First-principles data

r2SCAN predicts that TiMn5Co6 (Immm) has a shear modulus of 107 GPa, a Young's modulus of 272 GPa, a Poisson ratio of 0.27, a density of 7.94 g/cm³, a hydrostatic bulk modulus of 194 GPa and a universal anisotropy index of 0.25.